Calculated properties

- β-Si₃N₄, Si-site P, charge state -1, off-site P (interstitial–vacancy-like), free-carrier scattering neglected, defect concentration 1×10²⁰ cm⁻³, directionally averaged: r²SCAN + T-matrix and Boltzmann transport (remark: this method missed its lab check on dopants that give free carriers; the defect's scattering is probably a little low; this method makes the pure crystal's conductivity far too high) additional thermal resistivity at 300 K 3.9 m K/kW